Computed values

ZnPtSc [I4mm, no. 107] was studied in DFT-r2SCAN, where its density equals 10.18 g/cm³, its cohesive energy equals 4.64 eV/atom and its states at Fermi level equals 0.341 per eV per atom.

InBaPF [R3̄m, no. 166] was studied in DFT-r2SCAN, where its density equals 5.00 g/cm³, its energy above competing phases equals 20 meV/atom and its cohesive energy equals 4.21 eV/atom.

Within rev-vdW-DF2, AsBr5Cl4 [I-4] is found to have a density of 3.20 g/cm³.

Within DFT-r2SCAN, ScAc₂YO₆ [R3, no. 146] is found to have a density of 7.55 g/cm³, an energy above competing phases of 35 meV/atom and a cohesive energy of 6.98 eV/atom.

Sn₂CeLi₄ [R3̄m, no. 166] was studied in r2SCAN+rVV10, where its density equals 4.34 g/cm³, its energy above competing phases equals 29 meV/atom, its cohesive energy equals 3.05 eV/atom and its states at Fermi level equals 0.42 per eV per atom.

VBaO₃F [Pnma, no. 62] was studied in DFT-r2SCAN, where its density equals 4.59 g/cm³, its energy above competing phases equals 38 meV/atom and its cohesive energy equals 5.82 eV/atom.

Within DFT-r2SCAN, BaCdS2 [Pnma] is found to have a density of 4.77 g/cm³ and a cohesive energy of 3.87 eV/atom.

Within DFT-r2SCAN, Li₂NaCl₃ [Cmc2₁, no. 36] is found to have a density of 1.74 g/cm³, an energy above competing phases of 33 meV/atom and a cohesive energy of 3.40 eV/atom.

Within rev-vdW-DF2, TlSnBrF2 [Amm2] is found to have a density of 5.34 g/cm³.

AuPO₄ [C2/c, no. 15] was studied in r2SCAN+rVV10, where its density equals 6.00 g/cm³, its energy above competing phases equals -116 meV/atom and its cohesive energy equals 4.58 eV/atom.

Within DFT-r2SCAN, Lu4Nb3O12(AsO4) [C2] is found to have a density of 7.70 g/cm³, an energy above competing phases of 4 meV/atom and a cohesive energy of 6.75 eV/atom.

Al₃B₄N [Cm, no. 8] was studied in DFT-r2SCAN, where its density equals 3.00 g/cm³, its cohesive energy equals 5.40 eV/atom and its states at Fermi level equals 0.09 per eV per atom.

Within DFT-r2SCAN, LiBaSn3 [R-3m] is found to have a density of 5.33 g/cm³, an energy above competing phases of 27 meV/atom, a cohesive energy of 3.20 eV/atom and a states at Fermi level of 0.04 per eV per atom.

Within r2SCAN+rVV10, Ta₂AuCu₅Se₈ [P4̄2m, no. 111] is found to have a density of 6.85 g/cm³, an energy above competing phases of 14 meV/atom and a cohesive energy of 4.45 eV/atom.

Within DFT-r2SCAN, K2Cd2GeAs [P4mm] is found to have a density of 4.49 g/cm³, an energy above competing phases of 56 meV/atom, a cohesive energy of 2.09 eV/atom and a states at Fermi level of 0.19 per eV per atom.

IrLiCs₂H₆ [Fm3̄m, no. 225] was studied in DFT-r2SCAN, where its density equals 4.96 g/cm³, its energy above competing phases equals 191 meV/atom and its cohesive energy equals 2.74 eV/atom.

Dy2Ge2O7 [P21/c] was studied in DFT-r2SCAN, where its density equals 7.21 g/cm³ and its energy above competing phases equals 64 meV/atom.

LiSbBr₄ [Pnna, no. 52] was studied in r2SCAN+rVV10, where its density equals 3.94 g/cm³ and its cohesive energy equals 2.70 eV/atom.

Within DFT-r2SCAN, RuCaB [P4/nmm, no. 129] is found to have a density of 3.93 g/cm³, a cohesive energy of 5.22 eV/atom and a states at Fermi level of 0.552 per eV per atom.

ThSi2-type BaGe2 [I41/amd] was studied in DFT-PBE, where its density equals 5.45 g/cm³, its energy above competing phases equals 26 meV/atom, its cohesive energy equals 3.64 eV/atom and its states at Fermi level equals 0.40 per eV per atom. Experimentally, it has a density of 5.6 g/cm³ (alpha-ThSi2 type, high-pressure phase, measured density).

SrAg2ZrF8 [I422] was studied in DFT-r2SCAN, where its density equals 5.11 g/cm³ and its cohesive energy equals 4.82 eV/atom.

Within DFT-r2SCAN, MAX-phase GaTi₂N is found to have a density of 5.78 g/cm³, an energy above competing phases of -41 meV/atom, a cohesive energy of 5.57 eV/atom and a states at Fermi level of 0.41 per eV per atom. In experiments on it, the density is 5.75 g/cm³ (hexagonal, calculated from lattice parameters).

Within DFT-r2SCAN, La2Lu3Pd2Ag2 [I4mm] is found to have a density of 9.47 g/cm³, an energy above competing phases of 39 meV/atom, a cohesive energy of 4.38 eV/atom and a states at Fermi level of 0.72 per eV per atom.

Within DFT-r2SCAN, Cd₂LiSbTe [R3m, no. 160] is found to have a density of 5.29 g/cm³, a cohesive energy of 2.17 eV/atom and a states at Fermi level of 0.009 per eV per atom.

Within r2SCAN+rVV10, K2HfP2 [Ibam] is found to have a density of 3.42 g/cm³, an energy above competing phases of 19 meV/atom and a cohesive energy of 3.96 eV/atom.

Within DFT-PBEsol, BeMoB [P6₃/mmc, no. 194] is found to have a density of 7.00 g/cm³ and a states at Fermi level of 0.30 per eV per atom.

SrAs3 [C2/m] was studied in r2SCAN+rVV10, where its density equals 5.19 g/cm³, its energy above competing phases equals -50 meV/atom, its cohesive energy equals 3.53 eV/atom and its states at Fermi level equals 0.06 per eV per atom.

Within r2SCAN+rVV10, VNa₃OS₃ [R3m, no. 160] is found to have a density of 2.47 g/cm³, an energy above competing phases of 48 meV/atom and a cohesive energy of 4.07 eV/atom.

Within DFT-r2SCAN, ZrRhBe2 [Fm-3m] is found to have a density of 6.90 g/cm³, an energy above competing phases of 152 meV/atom, a cohesive energy of 5.13 eV/atom and a states at Fermi level of 0.33 per eV per atom.

CaAuP [P63/mmc] was studied in r2SCAN+rVV10, where its density equals 7.24 g/cm³, its energy above competing phases equals -90 meV/atom, its cohesive energy equals 4.19 eV/atom and its states at Fermi level equals 0.06 per eV per atom.

MgLa₃ [Pm3̄m, no. 221] was studied in r2SCAN+rVV10, where its density equals 5.52 g/cm³, its energy above competing phases equals 25 meV/atom, its cohesive energy equals 3.66 eV/atom and its states at Fermi level equals 1.18 per eV per atom.

Within DFT-r2SCAN, CsTaP2 [I-42d] is found to have a density of 4.44 g/cm³, an energy above competing phases of 313 meV/atom and a cohesive energy of 4.34 eV/atom.